First-principles data

Al2MoTi3 (space group #65), (100) in-plane biaxial strain of +3%, no out-of-plane cell relaxation by PET-MAD-S 1.6 (machine-learned potential) -> strain energy per atom 25.18 meV atom⁻¹, mean in-plane normal stress in the tension-positive convention 7.869 GPa
BiCu2AgF8 (space group #82), -3.6% [110] uniaxial strain, lateral dimensions fixed by PBEsol -> strain energy per atom 10.27 meV atom⁻¹, uniaxial normal stress (compression negative) -6.016 GPa